Simulation summary

Compound, Symmetry, System, Theory, Remark, Result, measured
CdTe3Zn2, Imm2, "(010)-oriented surface, film thickness 13.2 Å", DFT-LDA, -, VBM depth below vacuum 5.4 eV, -
Co4NiPt5, P4/mmm, "(110)-oriented surface, film thickness 7.5 Å", AM05, doubtful: it includes the strain energy of another functional's geometry, surface energy γ 2.7 J m-2, -
AlO4W, Cmmm, "In substituting for W (InW), 1/4 substitution", GAM, "doubtful: a missing or small moment may come from starting with too little spin, or none", substitutional energy 0.7 eV, -
Al3As2InP2, Pm, "neutral Al vacancy defect (VAl) (site 2 of 3), 32-atom host supercell, chemical potentials taken from the elemental phases", DFT (r2SCAN), -, formation energy 4.0 eV, -
MgPd2As, -, "(001) film, about 8 Å thick (on the ordered crystal's own axes), with Zn for the outermost Mg", hybrid DFT (HSE06), -, WF 4.9 eV, -
CuIrNi6, P4/mmm, "Co substituting for Ir (CoIr), 1/4 substitution", DFT (r2SCAN), -, unit-cell parameter a 3.546 Å; unit-cell edge length c 7.036 Å; mean dopant–neighbour distance over the 12 closest atoms 2.484 Å; atomic volume change ΔΩ/Ω0 -1.110 %, -
HgMgSe2, Pmn21, "Sb substituting for Se (SbSe) (next to 1 Hg and 3 Mg), 1/16 substitution", vdW-DF, doubtful: it includes the strain energy of another functional's geometry, substitutional energy 2.8 eV, -
C4Ge3Si5Sn2, P1, -, LAK, -, density of states within about 0.4 eV of the Fermi energy 0.097 states/eV per atom, -
Ba2Ga3Si, P-6m2, "neutral interstitial Ba (Ba_i), 24-atom host supercell, chemical potentials taken from the elemental phases", PBEsol+D3, doubtful: it includes the strain energy of another functional's geometry, formation energy 1.6 eV, -
GaSb, P42/mnm, -, PBEsol+D3(BJ), -, calculated energy band gap 0.0 eV, "GaSb (zincblende, F-43m): band gap = 0.75 eV (300 K)"
Br4InRbTl2, P2/m, "neutral Tl vacancy defect (VTl) (site 2 of 2), 32 atoms per supercell", DFT (PBEsol), -, mean outward relaxation of the nearest neighbours around the defect 0.037 Å; largest atomic shift in the host crystal 0.258 Å, -
CSc2, P-3m1, -, DFT (PBEsol), -, formation energy per atom -0.5 eV per atom, -
AlGa3P2Sb2, R3m, "Ge substituting for Ga (GeGa) (site 1 of 3), 1/12 substitution", DFT (r2SCAN), -, substitutional energy 1.4 eV, -
Co3Ni, P63/mmc, "neutral interstitial H atom (H_i), 24 atoms per supercell", hybrid DFT (HSE06), "doubtful: the cells may be in different spin or electronic states, so their differences needn't come from the stated change", density of states within about 0.4 eV of the Fermi energy 0.277 states/eV per atom; spin polarization near the Fermi level -34.69 %; M_tot per cell 38.26 μ_B; maximum site-projected spin moment 2.108 μ_B, -
Al3GaInN7Y2, Cm, -, optPBE-vdW, -, effective mass of electrons 0.28 m_e, -
Cd5S2Se3, I-4m2, -, PET-OMAD-S+D3(BJ) (machine-learned potential), -, atomic volume 26 Å³/atom, -